Calculated properties

At the r2SCAN meta-GGA level, Al3ZnSc2Ge4 (Pm, No. 6) shows an atomic volume of 19.0 A^3/atom.
At the r2SCAN meta-GGA level, RuBi6O12 (P-1, No. 2) shows a mass density of 9.02 g cm⁻³, an energy relative to the most stable decomposition products of 25 meV/atom, a cohesive energy of the solid of 4.06 eV atom⁻¹ and a total density of states (TDOS) at E_F of 0.17 per eV per atom.
According to r2SCAN, with faces that a learned potential relaxed and DFT didn't, Sc4SbTe4 (C2/m, No. 12) has a formation energy of a 5 nm nanoparticle from MLIP-relaxed slabs (no DFT relaxation) of -1.231 eV atom⁻¹.
According to r2SCAN+rVV10, Ga4InSb5 (R3m, No. 160) has a heat of formation of -0.19 eV atom⁻¹.
According to a learned potential (on structures that it relaxed and DFT didn't), V3Ba2O9 (P21, No. 4) (ion: H, by: interstitial, directions: 1) has a lowest barrier to long-range interstitial H migration from a machine-learned interatomic potential of 0.159 eV.
At the r2SCAN meta-GGA level, K2Hg6Sn (P-3m1) shows a magnetic moment of 0.00 μB/atom.
At the the study of doping limits (r2SCAN, against HSE06's band edges) level, SnBeP2 (I-42d, No. 122) shows an n-type Fermi-level pinning position below the conduction band edge of -0.02 eV, a p-type doping limit above the VBM of -0.07 eV and a lower of the n-type and p-type doping limits of -0.07 eV.
At the r2SCAN meta-GGA level, the TlDy(111) surface (Pm-3m, No. 221) shows a surface energy per unit area of 0.94 J m⁻².
At the DFT-LDA level, Ba3Ge5 (Cmcm, No. 63) shows an average energy of a set of vacancies of 1.17 eV.
At the RPBE level, the (110) surface of Hf2Pd3Zn (P4mm) shows a H adsorption energy (RPBE) of -0.32 eV.
According to HSE06 hybrid DFT, Hf4ThN6 (Cmcm, No. 63) has a theoretical bandgap of 0.00 eV.
At the r2SCAN meta-GGA level, the AlPt2Th(10-12) surface (P63/mmc, No. 194) shows a surface energy per unit area of 1.44 J m⁻².
At the r2SCAN+rVV10 level, InY3O6 (R-3, No. 148) shows a mass density of 5.51 g cm⁻³, an energy relative to the most stable decomposition products of 10 meV/atom and a cohesive energy of the solid of 6.67 eV atom⁻¹.
At the r2SCAN+rVV10 level, NiAs-type MnSb (P63/mmc, No. 194) shows a highest magnetic moment on any atom of 3.83 Bohr magnetons, a magnetisation μ_0M of 1.01 T, an absolute spin polarisation at the Fermi level of 1 % and a lowest energy among non-FM spin configurations, referenced to FM of 81.1 meV per magnetic atom. In experiments on it, the ordered moment is 3.3 μB (NiAs type, powder, for Mn, 293 K, magnetic form factor extrapolated to zero scattering vector, neutron diffraction) and the saturation magnetisation is 0.89 T (pyrrhotite type, 298 K).
According to HSE06 with spin-orbit coupling where it matters, at 300 K, TaSb3O7 (C2221, No. 20) has a m*_DOS,e (HSE06) of 0.88 m_e.
At the r2SCAN+rVV10 level, the YBaLiTe3(011) surface (Cmcm, No. 63) (remark: about 0.8 eV less on a face of like energy) shows an electron affinity (semilocal DFT) of 3.91 eV and a depth of the valence band maximum below the vacuum level in semilocal DFT of 5.15 eV.